Simulation summary

| Crystal | Space group | Functional | Result |
|---|---|---|---|
| Ba2Sr2Ni8V7MoO32 | C2 | r2SCAN+U | D_calc 4.95 g/cm³; energy above the convex hull of competing phases 22 meV atom⁻¹ |
| Ba2SrB6S12 | R-3, no. 148 | r²SCAN | D_calc 2.72 g/cm³; energy of cohesion 4.87 eV per atom |
| Y6PtTe5 | P-3m1, no. 164 | r2SCAN+D4 | D_calc 6.65 g/cm³; energy above the convex hull of competing phases 77 meV atom⁻¹; electronic density of states at the Fermi level N(EF) 0.57 per eV per atom |
| Nb2CSe2 | R-3m, no. 166 | r²SCAN | D_calc 6.63 g/cm³; energy above the convex hull of competing phases 37 meV atom⁻¹; energy of cohesion 5.98 eV per atom; electronic density of states at the Fermi level N(EF) 0.15 per eV per atom |
| TcIn26P26Se | F-43m, no. 216 | r2SCAN+rVV10 | D_calc 4.81 g/cm³; energy above the convex hull of competing phases 51 meV atom⁻¹; energy of cohesion 3.48 eV per atom; electronic density of states at the Fermi level N(EF) 0.07 per eV per atom |
| W3Te2S4 | C2/c, no. 15 | r2SCAN+rVV10 | D_calc 8.22 g/cm³; energy above the convex hull of competing phases 27 meV atom⁻¹; energy of cohesion 5.35 eV per atom |
| Rh4AuSb12 | Im-3, no. 204 | r²SCAN | D_calc 8.47 g/cm³; energy above the convex hull of competing phases 84 meV atom⁻¹; energy of cohesion 3.59 eV per atom; electronic density of states at the Fermi level N(EF) 0.45 per eV per atom |
| Sc5GeTa18S36 | P321, no. 150 | r2SCAN+rVV10 | D_calc 6.99 g/cm³; energy above the convex hull of competing phases 8 meV atom⁻¹; energy of cohesion 6.25 eV per atom; electronic density of states at the Fermi level N(EF) 0.09 per eV per atom |